Simulation summary

When non-crystalline niobium titanium oxide (Nb₀.₈₈Ti₀.₁₂O₂.₄₄) is calculated with r2SCAN with HSE06's shift (remark: a learned potential made the glass), the computed Tauc gap is 4.11 eV.
We ran r2SCAN with HSE06's shift on amorphous La90Ti10 oxide (remark: a learned potential made the glass) and found that its computed Tauc gap is 4.74 eV and its refractive index at 633 nm is 2.076.
When non-crystalline Si-Ti-O (cation ratio Si:Ti = 75:25) is calculated with r2SCAN with HSE06's shift (remark: a learned potential made the glass), the computed Tauc gap is 4.95 eV and the refractive index at 633 nm is 1.623.
We ran r2SCAN with HSE06's shift on non-crystalline Se-Ge-Te (11 at.% Ge and 5 at.% Te, balance Se) (remark: a learned potential made the glass; this method failed a lab check: Tauc gap, between like materials) and found that its computed Tauc gap is 1.55 eV.
When non-crystalline Hf-Ti-O (cation ratio Hf:Ti = 95:5) is calculated with r2SCAN with HSE06's shift (remark: a learned potential made the glass), the computed Tauc gap is 4.65 eV and the refractive index at 633 nm is 2.105.
When glassy Zr20.6Hf15.6La2.7O30.6N30.6 is calculated with r2SCAN with HSE06's shift (remark: a learned potential made the glass), the computed Tauc gap is 3.01 eV and the refractive index at 633 nm is 2.576.
We ran r2SCAN with HSE06's shift on non-crystalline SiSrON (30.8 at.% Si, 13.2 at.% Sr, 18.5 at.% O and 37.5 at.% N) (remark: a learned potential made the glass) and found that its computed Tauc gap is 4.15 eV and its refractive index at 633 nm is 1.890.
We ran r2SCAN with HSE06's shift on amorphous Al83Hf10Si7 oxynitride with 39% N (remark: a learned potential made the glass) and found that its computed Tauc gap is 4.44 eV and its refractive index at 633 nm is 1.907.
We ran r2SCAN with HSE06's shift on non-crystalline SiCaAlON (23.3 at.% Si, 15.8 at.% Ca, 4.8 at.% Al, 29.2 at.% O and 26.9 at.% N) (remark: a learned potential made the glass) and found that its computed Tauc gap is 4.85 eV and its refractive index at 633 nm is 1.852.
We ran r2SCAN with HSE06's shift on non-crystalline indium silicon tin zinc oxide (Si/(In+Si+Sn+Zn) = 0.26, Sn/(In+Si+Sn+Zn) = 0.12, Zn/(In+Si+Sn+Zn) = 0.1) (remark: a learned potential made the glass) and found that its computed Tauc gap is 2.81 eV and its refractive index at 633 nm is 1.916.
When non-crystalline aluminum sodium oxide (Na/(Al+Na) = 0.26) is calculated with r2SCAN with HSE06's shift (remark: a learned potential made the glass), the computed Tauc gap is 5.17 eV and the refractive index at 633 nm is 1.596.
When non-crystalline SiAlON (23 at.% Si, 16 at.% Al, 43.3 at.% O and 17.7 at.% N) is calculated with r2SCAN with HSE06's shift (remark: a learned potential made the glass), the computed Tauc gap is 5.66 eV and the refractive index at 633 nm is 1.720.
We ran r2SCAN with HSE06's shift on amorphous Hf51Ti27Zr22 oxide (remark: a learned potential made the glass) and found that its computed Tauc gap is 4.30 eV and its refractive index at 633 nm is 2.192.
We ran r2SCAN with HSE06's shift on amorphous As35Se34S31 (remark: a learned potential made the glass; this method failed a lab check: Tauc gap, between like materials) and found that its computed Tauc gap is 1.77 eV.
We ran r2SCAN with HSE06's shift on amorphous Zr55Al25Si20 oxynitride with 28% N (remark: a learned potential made the glass) and found that its computed Tauc gap is 3.88 eV and its refractive index at 633 nm is 2.151.
We ran r2SCAN with HSE06's shift on non-crystalline SiMgON (23.5 at.% Si, 20.8 at.% Mg, 31.8 at.% O and 24 at.% N) (remark: a learned potential made the glass) and found that its computed Tauc gap is 4.80 eV and its refractive index at 633 nm is 1.779.